Simulation summary

Within r²SCAN+D3(BJ), SnPtSe₄ (space group P3̄m1) is found to have a unit cell dimension a of 3.769 Å and a lattice parameter c of 11.58 Å.
Mo2S3Te (space group Cm) was studied in LDA (remark: doubtful: it includes the strain energy of another functional's geometry), where its formation energy per atom equals -0.88 eV/atom.
MgBe₃O₄ (space group Cm) was studied in PBE, where its static relative permittivity equals 9.2.
Within revPBE, the (111) surface of Co (space group Fm-3m) (6.1 Å film) is found to have a net magnetization of 1.80 Bohr magnetons per atom.